Computed values

- orthorhombic Hf6OZr3 (041) in Cmc21, no. 36: r2SCAN meta-GGA specific surface energy 2.00 J m⁻²
- orthorhombic BaCdGeTe4 (320) in Ama2, no. 40: r2SCAN+rVV10 (remark: may be polar) specific surface energy 0.46 J m⁻²
- orthorhombic MoPd (102) in Pmma, no. 51: r2SCAN meta-GGA specific surface energy 2.41 J m⁻²
- orthorhombic Au3Sb (001) in Pmmn, no. 59: r2SCAN meta-GGA specific surface energy 0.39 J m⁻²
- SrGeSe2 in P21/c, (100) surface: r2SCAN+rVV10 specific surface energy 0.46 J m⁻²
- orthorhombic K2SnTe3 (111) in Cmce, no. 64: r2SCAN meta-GGA specific surface energy 0.26 J m⁻²
- orthorhombic GeKNO (010) in Pca21, no. 29: r2SCAN meta-GGA specific surface energy 0.26 J m⁻²
- rhombohedral Ag3AuS2 (02-21) in R-3m, no. 166: r2SCAN meta-GGA specific surface energy 0.23 J m⁻²
- Ta3Nb2Ru in C2/m, (201) surface: r2SCAN meta-GGA specific surface energy 2.75 J m⁻²
- monoclinic CsI4Sb (111) in C2/c, no. 15: r2SCAN+rVV10 (remark: perhaps lowered by a distortion) specific surface energy 0.19 J m⁻²
- Ca2Pt4Zn3 in Cmce, (001) surface: r2SCAN meta-GGA specific surface energy 1.34 J m⁻²
- tetragonal Al2LaMg4 (211) in P42/mnm, no. 136: r2SCAN meta-GGA specific surface energy 0.86 J m⁻²